According to HSE, Ge on Mg's site in orthorhombic MgGeN2 [Pna21] (remark: further charges may be stable) has an E(0/2+) - E_VBM of 3.18 eV and an E_CBM - E(0/2+) of 0.97 eV.
At the r²SCAN+U level, the (100) Ba2CrO4 surface [Pnma] (terminated by O (out of BaO), with Ba (out of BaO) and Ba beneath) shows a magnetic moment within the atomic spheres of the uppermost Cr atoms of 1.48 μB.
According to r²SCAN+rVV10, electron self-trapping in Ba2CaTe3 [P-3m1] (remark: no self-trapped carrier was found) has an E_ST of 0.00 eV.
At the HSE level, the C_i-As_C associate in cubic diamond (carbon) shows a total magnetic moment in charge state +2 of 1 μB, a total magnetic moment in charge state 0 of 1 μB and a total magnetic moment in charge state -1 of 0 μB.